gas-phase reaction MoF2Cl3 → MoF2Cl2 + Cl / PBE0-D3(BJ) / Mo-Cl distance to the leaving ligand in the reactant: 2.288 Å / total Wiberg-Mayer bond order to the leaving ligand: 0.87 / relaxed force constant of the bond that breaks: 229 N/m / Bader charge on the leaving ligand in the reactant: -0.47 e / electronic dissociation energy to unrelaxed fragments: 291 kJ/mol
antipolar Pbca phase of HfO$_{2}$ with Dy substituted on 18.8% of the cation sites and 4.69% of the O sites vacant for charge compensation, fully relaxed, single Hf$_{26}$Dy$_{6}$O$_{61}$ SQS / r²SCAN (remark: not checked against measurements; the polar phase is strongly distorted; a more distorted form of the stress-free antipolar phase is lower) / energy relative to the polar Pca21 phase: 2.7 meV per formula unit
pristine RuAl(110), Ru atom (bonded to 7 C, and to 2 Al of the surface) of intact adsorbed tricarbonyl(1,3-cyclohexadiene)ruthenium, adsorbate coverage of 1.00 per nm² / r2SCAN ΔSCF on r2SCAN+rVV10 geometries (remark: its lab check passed, but had no case like this; less sure for a transition metal in a compound) / core-level Ru 3d5/2 binding-energy shift (relative to the substrate's own line): 1.61 eV / initial-state part of the Ru 3d5/2 shift (relative to the substrate's own line): 1.37 eV / final-state (screening) part of the Ru 3d5/2 shift (relative to the substrate's own line): 0.24 eV
NiCl$_{2}$(10$\bar{1}$4) facet, reaction NiI2* → Ni vacancy + NiI2(g) at a top Ni atom (originally bonded to 5 Cl), 1.44 nm² supercell / r2SCAN+rVV10 (remark: not checked against measurements) / desorption energy of the etch product: 3.19 eV